H-decorated V_O near the interface between the (100) face of orthorhombic Hf$_{0.5}$Zr$_{0.5}$O$_2$ and amorphous SiO$_2$, depth in a-SiO$_2$ = 1.9 Å, relative to interface 1 by r2SCAN meta-GGA (remark: one site in one model; shallow levels aren't counted; the passivant doesn't stay bonded at the defect; a nearby site is lower; a lower state of another sort isn't counted) => stable charge q for E$_F$ at the VBM of orthorhombic Hf$_{0.5}$Zr$_{0.5}$O$_2$ 3 e, thermodynamically stable charge state at E$_F$ = E$_{CBM}$ of orthorhombic Hf$_{0.5}$Zr$_{0.5}$O$_2$ -1 e